First-principles data

Crystal & Symmetry & System & Method & Remark & Result \\
\hline
cubic AuAl$_{2}$ (gold dialuminide) & Fm$\bar{3}$m & scandium diffusing by the vacancy mechanism, Al-site substitutional–vacancy pair, vacancy also on the Al site & PBEsol on r2SCAN geometries & not checked against measurements & E$_{b}$(solute–vacancy), with E$_{b}$ > 0 for attraction 0.13 eV \\
rutile titanium(IV) oxide & - & complex formed by magnesium incorporated on the titanium sublattice and magnesium incorporated on the titanium sublattice (Mg$_{\mathrm{Ti}}$–Mg$_{\mathrm{Ti}}$), charge -1, spin 1/2, about C1 symmetry, nucleus: Mg with 6 O at 1.90 to 2.07 Å, part of the defect, 2.07 Å from the atom with the most spin & r2SCAN on HSE06 geometries & this charge is never the stable one; the isotropic part lacks core polarization & isotropic HFCC of magnesium-25 1.66 MHz; ²⁵Mg axial hyperfine parameter b (A∥ = a + 2b) -0.22 MHz \\
cubic Al$_{8}$SbAs$_{7}$ & F$\bar{4}$3m & interstitial oxygen atom (O$_{\mathrm{i}}$), alloy with an ordered atomic arrangement & HSE06 & a lower state may be missing; a charge may not be stable; a further charge may be stable; this method missed its lab check & highest stable charge state 1 e \\
rhombohedral barium metatitanate & - & iridium incorporated on the titanium sublattice (Ir$_{\mathrm{Ti}}$) & HSE06 & a charge may not be stable & luminescence band width at 300 K for capture of an electron by the defect with charge 0 0.64 eV \\
a-ZrO$_{2}$ & - & reaction Zr-O + H2S → Zr-SH + H-O of one molecule with one Zr-O bond, a single typical 2.18 Å bond between the attacked Zr (bound to 7 O) and the leaving O (bound to 3 Zr, angles to the bond 102° and 103°) & r2SCAN on r2SCAN+rVV10 geometries & barely checked against measurements; a learned potential made the glass; other bonds change too; probably about 0.2 eV too low, to judge by coupled cluster on molecules; the search is unsure in glasses with a metal; the attacked bond doesn't fully break; a higher saddle may lie on the way & transition-state energy relative to the gas-phase molecule and pristine glass 4.48 eV; activation energy E$_{a}$ from the lowest-energy pre-reaction state at the bond 0.51 eV \\
a-GaZnO (Ga:Zn = 2:1) & - & O atom (bonded to 1 Ga and 2 Zn; 3.02 Å from the defect) at an O vacancy (charge +2; the missing O was bonded to 3 Ga and 1 Zn; nearest metals Ga at 2.4 Å, Ga at 2.4 Å, Ga at 2.5 Å, Zn at 2.7 Å and Zn at 3.0 Å) & r²SCAN & not checked against measurements; a learned potential made the glass; includes a lasting rearrangement of the glass; without the cell's charged background, about 0.2 eV higher per unit of positive charge; with the core hole its sign may differ & initial-state O 1s binding energy relative to the average for oxygen in the defect-free film -0.28 eV; O 1s binding energy shift in the initial-state approximation, relative to the same atom without the defect 0.11 eV \\
clean monoclinic HfO$_{2}$(001) surface & - & Hf atom (bonded to 4 Cl, and to 2 O of the surface) of intact adsorbed HfCl4, adsorbate coverage of 0.95 per nm² & r2SCAN+rVV10 & the surface is metastable, as it has a lower form; partly dissociated, with a bond stretched by over 18%; a bond of the surface opens & shortest Hf–Cl bond length 2.35 Å; longest Hf–Cl bond length 2.74 Å; closest Hf–O contact distance to the surface 1.98 Å; largest Hf(adsorbate)–O(surface) bond distance 2.01 Å; vertical position with respect to the top non-H surface atom prior to adsorption 1.4 Å \\
InP (indium monophosphide) & - & complex formed by magnesium incorporated on the indium sublattice and phosphorus on the indium site (Mg$_{\mathrm{In}}$–P$_{\mathrm{In}}$), charge -1, C1 symmetry, local vibrational mode: the 3rd highest of 14 found about its light atoms & r²SCAN & further local modes may be missing & fraction of the mode's kinetic energy localized on the defect's Mg atom 0.43; fraction of the mode's kinetic energy on a P atom 2.51 Å from the defect's Mg atom (larger fraction of 2 such atoms) 0.27; lower of the kinetic energy distribution (KED) fractions for the 2 phosphorus atoms 2.51 Å from the defect's magnesium 0.19; angle between ⟨110⟩ and the displacement of the defect Mg atom 4 degrees \\
reaction Al(CH3)2Cl* → Al(CH3)Cl* + CH3* on Al/Ni-terminated NiAl(110) precovered with 3.0 Me-amd per nm² & - & 1.64 nm² cell, Me-amd: N,N'-dimethylacetamidinate & harmonic transition-state theory on rev-vdW-DF2 & this method missed its lab check on clean surfaces' barriers; may be too fast, as any rise to the separated fragments isn't counted & log₁₀ of the forward rate constant k$_{f}$ (s⁻¹) at 200 °C 2.5; log₁₀ of the forward rate constant k$_{f}$ (s⁻¹) at 300 °C 3.9; log₁₀ of the forward rate constant k$_{f}$ (s⁻¹) at 400 °C 4.8 \\
fragmentation of surface-bound Co(CO)$_{3}$(NO) into Co(CO)$_{2}$(NO) and CO adsorbates on Si-terminated CoSi$_{2}$(111) after preadsorption of 8.1 × 10¹⁴ H atoms/cm² & - & periodic surface cell of 1.12 square nanometres & RPBE//rev-vdW-DF2 & counts from the reactant's rearranged layer; the top may be too high, as its layer is in a higher form than the reactant's; the clean surface's value is doubtful & ΔE$_{TS}$ relative to the clean surface (gas-phase reference for both) 0.27 eV \\
bixbyite diindium trioxide & - & tellurium incorporated on the oxygen sublattice (Te$_{\mathrm{O}}$), μ$_{tot}$(q = +4) = 0 μB, μ$_{tot}$(q = +3) = 1 μB & DD-r2SCAN & it has rearranged away from the named sites; one charge is never the lowest (negative U); such values missed their lab check & vertical electron photoionization energy of the defect in charge state +3 2.39 eV \\
cubic Ge (germanium) & Fd$\bar{3}$m & W substituting for Ge at the 30° Shockley partial, Burgers vector 1/6⟨112⟩, line along ⟨110⟩, glide plane (111), core structure: glide set, with its core atoms paired along the line, one defect per 16.1 Å of line & dielectric-dependent r2SCAN hybrid on r2SCAN geometries & the same calculation in r2SCAN missed its lab check in Si; an electronic state is unsure & defect–dislocation binding energy for q = 0, positive for attraction 0.26 eV \\